Calculated properties

Task: estimate the transition-state theory on optB88-vdW//r2SCAN+rVV10 (no better than guessing on published processes) result for the initial uptake of dimethylbis(methylcyclopentadienyl)hafnium with no inhibitor on Ru(0001) covered by a disordered RuO2 film with 3.8 OH per nm², modelling ruthenium's native oxide, compared with amorphous SiO2 at 4.1 OH per nm² (precursor at 10 Pa) (remark: r2SCAN+rVV10 missed its lab check on sticking probabilities; first steps on ideal surfaces, not a film's selectivity; one patch of a glass that a learned potential made; the slab has a lower form; this approach missed its lab check on selectivity; uptake on oxidised Ru may be too high).
Answer: log₁₀(r(oxidised Ru)/r(SiO2)), T = 150 °C 0.0, log₁₀(r(oxidised Ru)/r(SiO2)), T = 250 °C 0.1 and log₁₀(r(oxidised Ru)/r(SiO2)), T = 350 °C 0.4